Calculated properties

## KVCl6 (F-43m)
HSE results
lattice parameter along the a axis: 9.882 Å
crystal density: 2.084 g cm⁻³
⟨dNN⟩: 2.403 Å

## YFI2 (P63/mmc, No. 194), -1.5% isotropic strain within the (11-20) plane
DD-RSH-CAM results
computed bandgap: 4.34 eV

## HfZrCu2 (P4mm, No. 99)
MACE-MPA-0 (machine-learned potential) results
atomic volume: 17.1 Å³/atom

## LiIrS2 (P-3m1, No. 164)
GGA-PBEsol results
static dielectric constant ε0: 16.2

## TiNi2B2 (I4/mmm, No. 139)
rVV10 results
atomic volume: 9.6 Å³/atom

## CuInTe2 (I-42d)
LDA results
maximum zone-centre phonon frequency ω_max of the modelled cell: 197.7 cm-1

## CaYB2O6 (R-3)
GGA-PBEsol results
compression modulus: 100 GPa

## SrLaAsS (R3m, No. 160)
vdW-DF-cx results
formation energy: -1.96 eV per atom

## Sr2Mg3O5 (Immm, No. 71), -0.8% uniaxial deformation along [001]
r²SCAN results
strain energy: 0.526 meV per atom
axial stress under uniaxial loading (tensile positive): -1.646 GPa

## Cd2SnPbPBi3 (P1, No. 1), cell parameters taken from Cd2SnPbPSb3
GGA-PBEsol results
computed bandgap: 0.00 eV

## InGaAs2 (P3m1, No. 156)
HSE results
remark: doubtful: it includes the strain energy of another functional's geometry
formation energy: -0.38 eV per atom

## RbRhS2 (R3m, No. 160)
SCAN results
computed bandgap: 1.46 eV